Computed values

DFT (PBEsol) gives ZrSnSe4 [Imma] (+2% (100) biaxial strain, out-of-plane dimension fixed) a calculated electronic band gap of 0.0 eV. DFT (PBE) gives KScTi2O6 [Fm-3m] a calculated electronic band gap of 1.2 eV. DFT (PBE) predicts that ordered W0.25Mo0.75 [P4/mmm] has a calculated electronic band gap of 0.0 eV. PBE0 gives ordered AlAs0.5Sb0.5 [R3m] (uniaxial strain ∥ [11-20]: +2%) a calculated electronic band gap of 1.6 eV. DFT (PBEsol) predicts that SrAuMnAs2 [I-4m2] has a calculated electronic band gap of 0.0 eV. rSCAN gives Mg3S2Te [P3m1] a calculated electronic band gap of 1.9 eV. HSE06@PBE predicts that K2CdF2Br2 [P4/mmm] has a calculated electronic band gap of 4.2 eV. HSE06@PBE gives calcite-type GaBO3 a calculated electronic band gap of 5.6 eV. hybrid DFT (HSE06) predicts that Sn2CO2 [I-4m2] (at 3 gigapascals) has a calculated electronic band gap of 1.5 eV. PBE0@PBE gives GeF2 [Pnma] a calculated electronic band gap of 6.0 eV. DFT (PBE) predicts that Cs5RbBr6 [P2/m] has a calculated electronic band gap of 4.2 eV. MS2 gives ordered GaTe0.5S0.5 [R-3m] a calculated electronic band gap of 0.0 eV. HSE06@PBE predicts that ordered Ga0.5Al0.5N [P3m1] (-1.2% (0001) biaxial strain) has a calculated electronic band gap of 3.9 eV. PBE0@PBE predicts that a sheet of WMoTe4 has a calculated electronic band gap of 2.2 eV. GW (G0W0 from PBEsol) gives GaBP2 [P-4m2] a calculated electronic band gap of 1.1 eV. When NbO2 (I41/a) is measured, the band gap is 0.88 eV. DFT (PBE) predicts that rutile NbO2 [P42/mnm] has a calculated electronic band gap of 0.0 eV.